Computed values

crystal  space group  theory  result
InBa2F8  P-1, No. 2  r2SCAN  NN F–F separation 1.99 Å; nearest-neighbour bond length d(In–F) 2.07 Å; nearest-neighbour bond length d(Ba–F) 2.65 Å
AlIrCa  Pnma, No. 62  r2SCAN  heat of formation -0.73 eV atom⁻¹
SrSiP2  I-42d, No. 122  r2SCAN  theoretical direct gap E_g^dir 1.51 eV
TlZnSb  Pnma, No. 62  r²SCAN+rVV10  electronic density of states N(E_F) with SO coupling 0.004 per eV per atom
C9H7ClO2  P21/c, No. 14  r²SCAN+rVV10 shifted to the HSE06 gap  index of refraction at 44° to the a-axis for a wavelength of 589 nm 1.69; n(589 nm) at 35° from c 1.73; refractive index along the b axis at 589 nm 1.76
ZrNiRh2  P4/mmm  r2SCAN  electric field gradient (EFG) V_zz at zirconium nuclei -0.41 ×10²¹ V/m²; quadrupole asymmetry parameter for zirconium 0.00; size of the Zr NMR quadrupolar coupling C_Q 1.76 MHz; highest nuclear quadrupole resonance frequency of zirconium 0.529 MHz; electric field gradient (EFG) V_zz at nickel nuclei 0.00 ×10²¹ V/m²; electric field gradient (EFG) V_zz at rhodium nuclei -6.45 ×10²¹ V/m²
Chinese blue (CuBaSi4O10)  -  r2SCAN  hole eff. mass (ab plane) 48 m0
MnYO3  P21/m, No. 11  r²SCAN+U  stiffness coefficient c11 209 GPa; stiffness coefficient c12 100 GPa; stiffness coefficient c13 94.5 GPa; stiffness coefficient c22 331 GPa; stiffness coefficient c23 82.0 GPa; stiffness coefficient c33 184 GPa
In4Rh2Y5  Pbam, No. 55  r2SCAN  Y 4d orbital occupancy per atom 2.0; E_F-referenced center of mass of the occupied Y 4d partial DOS -2.03 eV; Rh 4d orbital occupancy per atom 8.4; E_F-referenced center of mass of the occupied Rh 4d partial DOS -2.34 eV; In 5s orbital occupancy per atom 1.2; E_F-referenced center of mass of the occupied In 5s partial DOS -5.76 eV
KPH2Cl8  P-1, No. 2  r²SCAN+rVV10  energy separation between the two highest valence bands 0.11 eV
Zr2LiTe4  C2/m, No. 12  r²SCAN+rVV10  electronic density of states N(E_F) with SO coupling 0.38 per eV per atom
Ba2OS  Cmc21  r²SCAN + SOC  spin splitting of the valence band 29 meV; valence-band linear Rashba/Dresselhaus spin-splitting coefficient 0.19 eV Å; conduction-band spin splitting 0.00 meV
Sn4CuPt3Y2  P-4m2, No. 115  r2SCAN  interband ε_2 at 0.5 eV 38; interband ε_2 at 0.75 eV 29; interband ε_2 at 1 eV 22; interband ε_2 at 1.25 eV 17; interband ε_2 at 1.5 eV 15; interband ε_2 at 2 eV 14
V12RaS16  Cm, No. 8  r2SCAN  Bader partial charge averaged over Ra sites 1.64 e; Bader partial charge averaged over V sites 1.41 e; Bader partial charge averaged over S sites -1.16 e
Hf3ZrBi2P2  P3m1  r2SCAN  theoretical band gap with SOC 0.00 eV
LaNI  C2/m, No. 12  r²SCAN+rVV10  theoretical direct gap E_g^dir 0.92 eV; theoretical band gap with SOC 0.81 eV